AlGa8Zn6 (P-31m) by r2SCAN -> closest Zn–Ga contact distance 2.59 Å, closest Zn–Al contact distance 2.68 Å
BiSnTi (Fddd) by r2SCAN -> nearest-neighbour Ti–Ti distance 2.87 Å, closest Ti–Bi contact distance 2.92 Å, closest Ti–Sn contact distance 2.97 Å
AsLaOZn (R-3m) by r2SCAN -> closest La–O contact distance 2.39 Å, closest Zn–As contact distance 2.48 Å
Cs2TiOF4 (Cmcm) by r2SCAN -> closest Ti–O contact distance 1.67 Å, closest Ti–F contact distance 1.91 Å, closest Cs–F contact distance 3.01 Å, closest Cs–O contact distance 3.09 Å